compound & space group & case & theory & remark & result \\
\hline
amorphous indium zinc oxide with an atomic In:Zn ratio of 5:1 & - & In atom (bonded to 5 O; 2.68 Å from the defect) at interstitial H (charge -1; as a hydroxyl; nearest metals In at 2.7 Å, In at 2.8 Å, In at 2.8 Å, In at 2.8 Å and In at 2.9 Å) & DFT (r2SCAN) & not checked against measurements; a learned potential made the glass; metals trap two of the electrons, and in HSE06 such forms are almost never as stable as charge +1; includes a lasting rearrangement of the glass; without the cell's charged background, about 0.2 eV higher per unit of positive charge; with the core hole its sign may differ & ΔE$_B$(In 1s, initial state) with respect to the pristine-film In average 0.35 eV; initial-state In 1s core-level shift (CLS) from the same atom's binding energy in the pristine structure -0.05 eV \\
an isolated pair of neutral V and I atoms & - & lowest electronic state found, head-on collision, by centre-of-mass energy & scalar-relativistic PBE0 & not checked against measurements & distance of closest approach at 1000 eV 0.615 Å; distance of closest approach at 3000 eV 0.433 Å \\
Ni(C$_6$H$_4$NO$_2$)(H$_2$O)$_4$⁺ (aq) & - & octahedral, triplet, ligand bound by 1 carboxyl O and 1 ring N; ligand, in any protonation state: picolinate & ωB97M-V/SMD//B3LYP-D4 with 12 explicit outer waters & - & total charge on the outer waters from IAO population analysis 0.16 e \\
hexagonal Mg$_2$Ga & P-62c & relaxed using the r2SCAN functional & LAK & - & product of bulk resistivity and electron mean free path for current along a, with constant mean free path 23.5 ×10⁻¹⁶ Ω m²; ρ₀λ product along c (constant mean free path approximation) 14.9 ×10⁻¹⁶ Ω m²; resistivity-mean free path product ρλ in the constant-λ approximation (from the orientationally averaged conductivity) 19.7 ×10⁻¹⁶ Ω m² \\
a-SiO$_2$ with OH coverage of 4.1 nm⁻² & - & N atom (in C4H12N, which has no bond to the surface; bonded to 3 H and C; donating 2 H bonds to O) of reacted tBuNH2 (turned into C4H12N (with H from the slab, with no bond to the surface)), adsorbed at a surface density of 0.69 × 10¹⁴ per cm² & r2SCAN+rVV10 & one small patch, and a learned potential made the glass; the surface is metastable, as it has a lower form; other products may be lower & shortest N–H bond length 1.02 Å; max. N-H bond distance 1.09 Å; length of the N–C bond 1.52 Å; closest H···O contact among donated hydrogen bonds 1.51 Å; Δz above the uppermost heavy atom of the adsorbate-free surface 0.5 Å \\
aqueous cleavage of the Si-C bond of Si(OH)3-CH2NH2 (a cluster model of a low-k film, as made or after a plasma) by water & - & +3 explicit H2O, pure H2O, associative & LC-ωPBE-D3(BJ)/SMD//B3LYP-D4 & this method missed its lab check & free energy of the pre-reaction complex with respect to the isolated reactants at 25 °C 3.1 kJ/mol; relative Gibbs energy of TS1 (Si-O formation, 25 °C, separated reactants taken as zero) 49.0 kJ/mol; free energy ΔG of the reaction intermediate referenced to infinitely separated reactants (adduct, 25 °C) 21.4 kJ/mol; ΔG$_{TS2}$ relative to the free reactants (Si-C breaking with H transfer, T = 25 °C) 110.7 kJ/mol; free energy of the product complex with respect to the isolated reactants at 25 °C -103.9 kJ/mol \\
amorphous indium gallium oxide with an atomic In:Ga ratio of 3:1 & - & O atom (bonded to 4 In; 3.85 Å from the defect) at interstitial H (charge -1; as H on metal; nearest metals In at 1.8 Å, In at 2.0 Å, Ga at 2.8 Å, In at 3.0 Å and Ga at 3.7 Å) & LAK on r2SCAN geometries & such values missed their lab check; a learned potential made the glass; usually not the lowest form at this charge & ¹⁷O C_Q 2.40 MHz \\
one tungsten atom on an unsupported, defect-free monolayer of 1T-PtSe$_2$ & - & as-landed position, N$_{sheet}$ = 48 with PBC & HSE06+rVV10 on r2SCAN+rVV10 geometries & - & highest occupied eigenvalue aligned to the electrostatic vacuum potential on the atom's side -5.47 eV; lowest unoccupied eigenvalue aligned to the electrostatic vacuum potential on the atom's side -4.64 eV \\
heavily boron-doped 3C-SiC (F-43m, doping concentration 1.8×10²¹ cm⁻³, 3.7% Si-site substitution) & - & periodically repeated neutral dopants, lattice constants fixed at the undoped r2SCAN values, no SOC & DFT (r2SCAN) & the same calculation in HSE06 missed its lab check & computed Δ(E$_C$ − E$_V$) of the pristine host with the same density p of jellium-compensated holes 0.046 eV; optical effective mass of the undoped host with the same number of holes in a jellium background 0.719 m₀; unscreened plasma energy of the undoped host at the same hole concentration with a jellium background 1.85 eV \\
the gas-phase dissociation MgI⁺ → Mg + I⁺ & - & - & ωB97M-V//ωB97X-D3(BJ) & not checked against measurements & dissociation energy at 0 K 4.64 eV \\
monoclinic HfO$_2$(-111) hydroxylated to 2.3 bridged and 2.3 terminal OH groups/nm² & - & N atom (bonded to H, N and C; donating an H bond to O) of intact adsorbed benzotriazole, adsorbed at a surface density of 0.76 × 10¹⁴ per cm² & r2SCAN ΔSCF on r2SCAN+rVV10 geometries & its lab check passed, but had no case like this & E$_B$(N 1s) (adsorbate-free surface E$_{vac}$ = 0, calibrated to one experimental line) 405.88 eV \\
the gas-phase dissociative ionization e⁻ + SnCl(NMe2) → Sn(NMe2) + Cl⁺ + 2 e⁻ & - & - & r2SCAN-D4//ωB97X-D3(BJ) & not checked against measurements & thermodynamic energy threshold E$_{thr}$ at 0 K 17.18 eV \\
gas-phase reaction RuCl2 → RuCl + Cl & - & - & a collision-limit estimate on ωB97M-V//PBE0-D3(BJ) & not checked against measurements; spin-orbit coupling is treated only roughly & upper limit of log10 k∞ (k∞ in s⁻¹) at 200 °C -26.0; upper limit of log10 k∞ (k∞ in s⁻¹) at 300 °C -18.5; upper limit of log10 k∞ (k∞ in s⁻¹) at 400 °C -13.3 \\
the gas-phase dissociative electron attachment e⁻ + Mo(CO)2(PH3) → Mo(CO)(PH3)⁻ (rearranged) + CO & - & - & CCSD(T)//ωB97X-D3(BJ) & not checked against measurements; some of this molecule's thresholds have a large triples correction & thermodynamic energy threshold E$_{thr}$ at 0 K 0.18 eV \\
barium-doped tetragonal HfO$_2$ (space group P42/nmc) with Ba on 3.12% of its cation sites and compensating vacancies on 1.56% of its O sites & - & ε$_{xx}$ = ε$_{yy}$ = -1% referred to the polar phase's (001) plane, this phase's own lowest-energy orientation, one SQS realization, Hf$_{31}$BaO$_{63}$ & r2SCAN+rVV10 & the tetragonal cell is distorted, and is tetragonal only on average & mean Born charge of barium 2.80 e; mean Born charge of hafnium 5.23 e; mean Born charge of oxygen -2.62 e \\
gas-phase dissociation SiF3(NMe2) → SiF2(NMe2) + F & - & - & r2SCAN-D4//ωB97X-D3(BJ) & not checked against measurements & bond cleavage energy at 0 K 6.78 eV \\
an intermediate of the gas-phase silylation PtCl2(CO)2 + SiH2Cl2 → Pt(SiHCl2)Cl(CO)2 + HCl & - & singlet, whose only reacting bonds are the old Pt-Cl and the new Pt-Si & ωB97X-D3(BJ) & - & entropy difference ΔS vs. free reactants (298 K, 1 bar) -163.1 J/(mol K); length of the additional Pt-H bond between the two reactants 1.55 Å; Mayer bond index of the additional Pt–H bond joining the two reactants 0.79; d(Cl–Si) of the shorter extra bond linking the two reactants 2.97 Å; Cl–Si Mayer bond order (shorter extra bond linking the reactants) 0.14; d(Cl–Si) of the longer extra bond linking the two reactants 4.77 Å \\
fluorinated α-Al2O3(0001), with 15.3 F per nm² & - & reaction Al* + F* + Zn(C2H5)2(g) → Al(C2H5)* + ZnF(C2H5)(g) at a top Al atom (originally bonded to 3 O and 3 F), 1.37 nm² cell & HSE06-D3(BJ)//r2SCAN+rVV10 & not checked against measurements & reaction energy ΔE for taking up the ligand 1.82 eV \\
reaction Ir(EtCp)(chd)* + O* → Ir(cyclo[CH2CHCHCHCHCH])(EtCp)* + OH* on Ir(211) & - & chd: 1,3-cyclohexadiene & optB88-vdW//rev-vdW-DF2 & this method puts whole depositions too far uphill & reaction energy E$_{rxn}$, non-interacting separate adsorbates -0.96 eV \\
zircon (ZrSiO$_4$) & - & Y dopant on a Zr site, minimum-energy configuration at every charge state & DFT (r2SCAN) & not checked against measurements & minimum eigenvalue of the elastic dipole tensor P(q = -1), electron chemical potential at the VBM (positive for a defect that expands the host) 11.5 eV; elastic dipole tensor, middle principal component, q = -1, E$_F$ at VBM, positive if the defect expands the lattice 11.5 eV; P$_1$ in the -1 charge state for E$_F$ = E$_v$ (elastic dipole principal values ordered P$_1$ ≥ P$_2$ ≥ P$_3$, positive for dilatation of the crystal) 12.7 eV \\
adsorbate-free W(110) surface & - & ordered monolayer of the sulfonic acid C4H10O3S (R-SO3H → RSO3* + ½ H2, R = butyl), grafting density 4.72 molecules/nm², 1 per simulation cell & r2SCAN+rVV10 on rev-vdW-DF2 geometries & this kind of calculation missed its lab check; such changes were mostly too negative & work function change upon coating -3.58 eV \\
Y-doped wurtzite Al$_{0.67}$Sc$_{0.33}$N with Y on 8.33% of cation sites & - & (0001) growth plane, -2% biaxial strain, disorder represented by a single quasi-random Al$_{28}$Sc$_{16}$Y$_4$N$_{48}$ supercell & r2SCAN+rVV10 & not checked against measurements & unit-cell parameter a 3.260 Å; cell length c 5.149 Å \\
gaseous NiF3 & - & name: nickel trifluoride & PBE0-D3(BJ)//ωB97X-D3(BJ) & not checked against measurements; the double hybrid and the other functionals disagree; not a one-electron transition, so may not be a spectrum's first strong band & vertical ionization energy 13.34 eV \\
low-density amorphous structure of InGaZnO$_4$ at 4.75 grams per cubic centimetre & - & O atom (of those within 4 Å) whose 1s level changes most at an O vacancy (charge 0) & LAK ΔSCF on r2SCAN geometries & not checked against measurements; a learned potential made the glass; some sites aren't minima in HSE06; some sites include a lasting rearrangement of the glass & mean O 1s core-level binding-energy shift over 30 sites (relative to the O mean in the defect-free film) -0.20 eV; ΔBE(O 1s) relative to the O mean in the defect-free film (min of 30 sites) -1.04 eV; O 1s BE shift vs. the defect-free film's O mean (highest of 30 sites) 0.64 eV; 1-standard-deviation spread of the O 1s XPS chemical shift over 30 sites 0.47 eV; ΔBE(O 1s) vs. the defect-free film's O mean, avg. of the 5 sites bonded to 2 In + 1 Ga -0.30 eV; ΔBE(O 1s) vs. the defect-free film's O mean, avg. of the 5 sites bonded to 2 In + 1 Zn -0.52 eV \\